First-principles data

## Na8UO6 (space group R-3), at 300 K
r²SCAN+rVV10 results
a-axis lattice thermal conductivity of a single 100 nm grain: 3.7 W/(m K)
single-grain lattice thermal conductivity κ<sub>l</sub> (b axis, 100 nm grain): 3.7 W/(m K)
c-axis κ<sub>ph</sub> within one 100 nm crystallite: 0.82 W/(m K)

## Rb<sub>2</sub>MnF<sub>6</sub> (space group P6<sub>3</sub>mc), at 300 K
r²SCAN+U results
a-axis lattice thermal conductivity of a single 100 nm grain: 0.78 W/(m K)
single-grain lattice thermal conductivity κ<sub>l</sub> (b axis, 100 nm grain): 0.78 W/(m K)
c-axis κ<sub>ph</sub> within one 100 nm crystallite: 0.63 W/(m K)

## LaYV<sub>2</sub>O<sub>8</sub> (space group I-4m2), at 300 K
r2SCAN results
a-axis lattice thermal conductivity of a single 100 nm grain: 3.6 W/(m K)
single-grain lattice thermal conductivity κ<sub>l</sub> (b axis, 100 nm grain): 3.6 W/(m K)
c-axis κ<sub>ph</sub> within one 100 nm crystallite: 4.9 W/(m K)

## CaSn<sub>2</sub>O<sub>5</sub> (space group Cmcm), at 600 K
r2SCAN results
a-axis lattice thermal conductivity of a single 100 nm grain: 2.5 W/(m K)
single-grain lattice thermal conductivity κ<sub>l</sub> (b axis, 100 nm grain): 1.8 W/(m K)
c-axis κ<sub>ph</sub> within one 100 nm crystallite: 2.1 W/(m K)

## beta-MoB (space group Cmcm), at 600 K
r2SCAN results
remark: metallic, and in good metals electrons carry most of the heat; by r2SCAN, their part is 58 W/(m K) at 300 K; the lattice part leaves out scattering by electrons, so may be too high
a-axis lattice thermal conductivity of a single 100 nm grain: 16 W/(m K)
single-grain lattice thermal conductivity κ<sub>l</sub> (b axis, 100 nm grain): 13 W/(m K)
c-axis κ<sub>ph</sub> within one 100 nm crystallite: 15 W/(m K)

## MgGeF<sub>6</sub> (space group R-3), at 300 K
r2SCAN results
a-axis lattice thermal conductivity of a single 100 nm grain: 5.5 W/(m K)
single-grain lattice thermal conductivity κ<sub>l</sub> (b axis, 100 nm grain): 5.5 W/(m K)
c-axis κ<sub>ph</sub> within one 100 nm crystallite: 7.0 W/(m K)

## BaAgScTe<sub>3</sub> (space group P2<sub>1</sub>/m), at 300 K
r²SCAN+rVV10 results
a-axis lattice thermal conductivity of a single 100 nm grain: 0.75 W/(m K)
single-grain lattice thermal conductivity κ<sub>l</sub> (b axis, 100 nm grain): 1.6 W/(m K)
c-axis κ<sub>ph</sub> within one 100 nm crystallite: 0.66 W/(m K)

## NaGaGe2O6 (space group C2/c), at 300 K
r2SCAN results
a-axis lattice thermal conductivity of a single 100 nm grain: 2.3 W/(m K)
single-grain lattice thermal conductivity κ<sub>l</sub> (b axis, 100 nm grain): 2.6 W/(m K)
c-axis κ<sub>ph</sub> within one 100 nm crystallite: 3.8 W/(m K)